| compound | symmetry | theory | nearest neighbours (Bi–O) [Å] |
|---|---|---|---|
| BiO2 | Pmc21 | r²SCAN | 2.04 |